bare (0001)-oriented cobalt surface, surface Co atom (bonded to H and 9 Co; level with the adsorbate-free surface's top heavy atom; one of 2 alike) beside reacted PhSH (split into C6H5S (on Co) and H (on Co)), surface coverage 1.19 nm⁻² / r²SCAN on r²SCAN+rVV10 geometries (remark: other products may be lower) / ground-state QTAIM charge of Co: 0.04 e / Bader charge of Co with the core hole (hole charge included): -0.07 e / spin magnetic moment localised on the cobalt site in the ground state (GS): 1.79 Bohr magnetons / m_spin at the Co site (core hole present): 0.47 Bohr magnetons
adsorbate-free (111) surface of CoSi2 with Si/Co/Si as its top three atomic layers, surface Co atom (bonded to 7 Si, and to S of the adsorbate; 0.5 Å below the adsorbate-free surface's top heavy atom) beside reacted H2S (split into SH (on Co and Si) and H (on Co)), surface coverage 0.91 nm⁻² / r²SCAN on r²SCAN+rVV10 geometries (remark: other products may be lower) / ground-state QTAIM charge of Co: -0.78 e / Bader charge of Co with the core hole (hole charge included): -0.55 e